Simulation summary

hexagonal lithium radium fluoride LiRaF3 in P63/mmc by hybrid DFT (HSE06) => computed electronic band gap 9.3 eV